Calculated properties

the reaction cyclo[CCH2CHCHCCHCHCH]* → cyclo[CCHCHCHCCHCHCH]* + H* on Rh(100)
functional: harmonic transition-state theory on r²SCAN+rVV10//rev-vdW-DF2
remark: the same calculation in rev-vdW-DF2 missed its lab check on barriers
log10 k_fwd (s⁻¹) at 200 °C: 9.1
log10 k_fwd (s⁻¹) at 300 °C: 9.8
log10 k_fwd (s⁻¹) at 400 °C: 10.3
log₁₀(k_−1/s⁻¹), reverse step, per site with θ = 1 for each reacting adsorbate, T = 300 °C: 6.6

amorphous indium zinc oxide with an atomic In:Zn ratio of 2:1, In atom (bonded to 5 O; 3.14 Å from the defect) at an O vacancy (charge +2; the missing O was bonded to 2 In and 1 Zn; nearest metals In at 2.4 Å, Zn at 2.6 Å, In at 2.8 Å, In at 3.0 Å and In at 3.1 Å)
functional: r²SCAN
remark: not checked against measurements; a learned potential made the glass; without the cell's charged background, about 0.2 eV higher per unit of positive charge; with the core hole its sign may differ
initial-state In 1s core-level binding energy shift relative to the In average in the defect-free film: 0.13 eV
initial-state ΔBE(In 1s) vs. the same atom without the defect: 0.12 eV

m-HfO2, Sc–vacancy defect pair (Sc_{Hf}–Vac_{O}), charge +2, spin 1/2, on the O site with 3 Hf at a mean 2.08 Å, about C1 symmetry, nucleus: Sc with 6 O at 2.04 to 2.17 Å, part of the defect, 2.17 Å from the atom with the most spin
functional: HSE
remark: transition-metal guests' couplings missed their lab check
isotropic ⁴⁵Sc hyperfine coupling constant A_iso: -12.5 MHz
(A∥ − a_iso)/2 for the ⁴⁵Sc nucleus: 1.72 MHz

rutile (TiO2), Mn-on-Ti substitution (Mn_{Ti}), charge -2, spin 5/2, about D2h symmetry, nucleus: O with 2 Ti at 1.86 to 1.87 Å and 1 Mn at 2.07 Å, 2.07 Å from the atom with the most spin, mean of 2 alike
functional: HSE
¹⁷O HFC principal value Aii (lowest in magnitude): -6.80 MHz
principal component of A(¹⁷O) with the second-largest magnitude: -7.08 MHz
principal component of A(¹⁷O) with the largest absolute value: -7.95 MHz
core correction A1c to the ¹⁷O Fermi-contact hyperfine coupling: -0.39 MHz

3C-SiC (F-43m), Cu-on-Si substitution (Cu_{Si}), 3C polytype, charge 0, spin 3/2, about Td symmetry, nucleus: Si with 4 C at 1.88 to 1.89 Å, 5.34 Å from the atom with the most spin, mean of 12 alike
functional: HSE
remark: the isotropic part lacks core polarization
Fermi-contact hyperfine coupling a for silicon-29: 0.54 MHz
²⁹Si anisotropic HFCC A_aniso (A∥ = A_iso + 2A_aniso): -0.06 MHz

AuAl2 (Fm-3m), Cr-on-Al substitution (Cr_{Al}), rich limits set by the pure elements or spontaneous vacancies, ignoring other compounds
functional: r²SCAN
remark: not checked against measurements
Cr impurity formation energy in the Au-rich limit, referenced to bulk Cr: 0.58 eV
Cr impurity formation energy in the Al-rich limit, referenced to bulk Cr: 1.31 eV

protonolysis reaction Si(NH2)3(OCH3)(g) + NH3(g) → Si(NH2)4(g) + CH3OH(g)
functional: transition-state theory with Eckart tunneling on PBE0-D3(BJ)//ωB97X-D3(BJ)
remark: the same calculation in ωB97M-V missed its lab check on rates
log10(k∞/cm³ molecule⁻¹ s⁻¹) at 100 °C: -29.2
log10(k∞/cm³ molecule⁻¹ s⁻¹) at 200 °C: -26.1
log10(k∞/cm³ molecule⁻¹ s⁻¹) at 300 °C: -24.0
log10(k∞/cm³ molecule⁻¹ s⁻¹) at 400 °C: -22.5

GaN, Li–P defect pair (Li_{Ga}–P_{N}), charge -1, spin 1/2, about C3v symmetry, nucleus: N with 4 Ga at 1.95 to 1.96 Å, 3.4 Å from the atom with the most spin, mean of 3 alike
functional: HSE
l = 1 component of the spin population in the atom's PAW sphere: 0.023 electrons